Simulation summary

compound & case & theory & magnetic moment within the H3O's atomic spheres (at 50.57 fs) [μB] & magnetic moment within the H3O's atomic spheres (at 58.52 fs) [μB] & magnetic moment within the H3O's atomic spheres (at 68.17 fs) [μB] & magnetic moment within the H3O's atomic spheres (at 76.78 fs) [μB] \\
\hline
monoclinic HfO$_2$($\bar{1}$11), bare before 10.7 nm⁻² of HBr was added & recoil ejection of H3O from the surface, single trajectory, 6.125 eV kick to the whole H$_3$O along the outward normal, not covalently bound, O 1.57 Å below the topmost atom, 1.31 nm² surface cell at 0 K & r²SCAN molecular dynamics & 0.00 & 0.00 & 0.00 & 0.00 \\